First-principles data

formula, symmetry, system, functional, calculated widest gap near the Fermi level [eV], calculated gap between filled and empty levels [eV]
Mo₄S₃Se₂Te₃, "Pm, monoclinic", "Oᵢ× defect, 24-atom host supercell", DFT (PBEsol), 0.638, 0.638
CsRbNa₂Se₂, "P4mm, tetragonal", -, SCAN, 2.529, 2.529